First-principles data

According to HSE06 hybrid DFT, alpha-KGdW₂O₈ has a calculated energy gap of 5.2 eV. In experiments on KGdW2O8 (C2/c), the band gap is 4.3 eV (single crystal). At the r2SCAN meta-GGA level, Zr6MnSe2 (P-62m) shows an electric field gradient (EFG) Vzz at manganese nuclei of 0.16 ×10²¹ V/m², an asymmetry parameter η of the Mn EFG tensor of 0.00, a Mn quadrupolar coupling magnitude of 1.29 MHz, a frequency of the uppermost Mn NQR line of 0.386 MHz, an electric field gradient (EFG) Vzz at selenium nuclei of -4.18 ×10²¹ V/m² and an asymmetry parameter η of the Se EFG tensor of 0.00. According to r2SCAN+rVV10, C12H10N2O7S2Zn2 (P-1) has a shear elastic modulus of 9.3 GPa, a Young's modulus E of 24.6 GPa, a Poisson's ratio σ of 0.31, a calculated density of 2.31 g/cm3, a B of 19.6 GPa and a universal anisotropy index A^U of 3.4. According to r2SCAN meta-GGA, MoRhP (Pnma) has an elastic modulus c11 of 329 GPa, an elastic modulus c12 of 181 GPa, an elastic modulus c13 of 227 GPa, an elastic modulus c22 of 402 GPa, an elastic modulus c23 of 150 GPa and an elastic modulus c33 of 449 GPa.